Task: estimate the r²SCAN-D4//PBE0-D3(BJ) result for the gas-phase reaction SiH3(nPr) → SiH4 + propene (remark: not checked against measurements).
Answer: enthalpy of activation at 298 K (one step) 291.2 kJ/mol

Task: estimate the r²SCAN-D4//PBE0-D3(BJ) result for the gas-phase reaction AsH2(NHtBu) → AsH + tBuNH2 (remark: not checked against measurements; the products need a change of spin).
Answer: enthalpy of activation at 298 K (one step) 169.5 kJ/mol

Q: What does ωB97M-V//PBE0-D3(BJ) give for the gas-phase reaction Sb(OtBu)3 → Sb(OH)(OtBu)2 + Me2C=CH2 (remark: not checked against measurements)?
A: The enthalpy of activation at 298 K (one step) is 226.7 kJ/mol, the one-step Gibbs energy of the transition state relative to the reactants at 298 K and 1 bar is 222 kJ/mol, the one-step Gibbs energy of the transition state relative to the reactants at 500 K and 1 bar is 220 kJ/mol and the one-step Gibbs energy of the transition state relative to the reactants at 700 K and 1 bar is 217 kJ/mol.

Q: What does PW6B95-D3(BJ)//ωB97X-D3(BJ) give for the gas-phase reaction MoF6 + Si(NH2)(OSiH3)3 → Mo(NH2)F5 + SiF(OSiH3)3 (second reactant: a molecular model of an amino group on oxide; surface modeled: silicon oxynitride) (remark: not checked against measurements)?
A: The activation enthalpy ΔH‡ at 298 K for the singlet pathway from isolated reactants is 5.3 kJ/mol.